| Crystal | Space group | Case | Theory | Remark | Hole mass (harmonic mean over directions) [m_e] |
|---|---|---|---|---|---|
| niobium pentafluoride | I4/m | - | PBE+rVV10L | doubtful | 8.255 |
| MgZn3O4 (magnesium zinc oxide) | Pm | +1.5% isotropic strain within the (010) plane | GLLB-SC | - | 0.893 |
| Ga2Al2BP5 | R3m | -3% uniaxial strain along [11-20] | DFT-r2SCAN | - | 0.299 |
| Cs4BiNbCl12 (cesium bismuth niobium chloride) | R-3m | - | DFT-PBEsol | - | 3.286 |
| Na3Li3Sb2 (sodium lithium antimonide) | P3m1 | same cell size and shape as Na3Li3As2 | DFT-PBE | - | 0.403 |
| Ba2PbTiO6 | Fm-3m | - | DFT-PBEsol | doubtful | 1.161 |
| Sc2TaNbO8 (scandium tantalum niobium oxide) | C2 | - | DFT-r2SCAN | doubtful | 4.501 |
| hexagonal InGaO3 | P63/mmc | - | r²SCAN+rVV10 | - | 1.601 |